Calculated properties

compound, space group, system, method, remark, highest Γ-point phonon frequency [cm^-1]
Mg₂Cd₃S₃Te₂, R3m, -, PET-OMat-S (machine-learned potential), without LO-TO splitting, 351
GaAlInB₂N₅, Cm, -2.4% (001) biaxial strain, r²SCAN, without LO-TO splitting, 1041
TaWGeSi₃, P4mm, -, PBEsol, without LO-TO splitting, 385
Ba₂PbSnSe₃S, Pm, +2% axial strain along [001] at fixed cross-section, PET-OMat-S (machine-learned potential), without LO-TO splitting, 182
Pb2Sn2SeSTe2, Pm, -, LDA, without LO-TO splitting, 166
Nb₂MoCo, P4/mmm, -, HSE06, without LO-TO splitting, 262
YPd, Cmcm, under uniaxial strain of -1.2% in the [010] direction, r²SCAN, without LO-TO splitting, 174
B2 FeV, -, -, PBEsol, without LO-TO splitting, 211
TiRh₅, Cmmm, at 15 GPa, PET-MAD-S 1.6 (machine-learned potential), without LO-TO splitting, 279
TaNbGe, Fmmm, -, HSE06, without LO-TO splitting, 309
Ga₃AlPAs₃, Amm2, +1.5% (001) biaxial strain, PET-OMAD-S+D3(BJ) (machine-learned potential), without LO-TO splitting, 372
In₂Ga₂NSb₃, Cm, at 3 GPa, PBEsol, without LO-TO splitting, 570
Te₃SeO₈, C2, at 4 GPa, PBEsol, without LO-TO splitting, 764
La₂Sn₂Te, R3̄m, -, HSE06, without LO-TO splitting, 159
WMoPt2, Pmm2, -, EAM (force field), without LO-TO splitting, 166
Rb₂KNbO₄, I4̄2m, -, r²SCAN, without LO-TO splitting, 809